First-principles data

Hf2Ni2GeSi3 (space group Pm) by DFT-PBE => mean distance from the Hf site to its 12 nearest neighbours 2.912 Å
Hf2SiGe (space group C2/m, #12) by DFT (r2SCAN) => mean distance from the Hf site to its 12 nearest neighbours 2.984 Å
HfNiGeSi (space group Pm, #6) by DFT-PBEsol => mean distance from the Hf site to its 12 nearest neighbours 2.902 Å